Calculated properties

At the RPBE on rescaled r2SCAN geometries level, Al3Ir (space group P63/mmc) shows a bulk DOS at the Fermi level of 0.251 states/(eV atom).

At the RPBE on rescaled r2SCAN geometries level, Pd$_{2}$Al$_{3}$ (space group #164) shows a bulk DOS at the Fermi level of 0.251 states/(eV atom).

At the r²SCAN level, PtAl$_{2}$ (space group #225) shows a bulk DOS at the Fermi level of 0.376 states/(eV atom).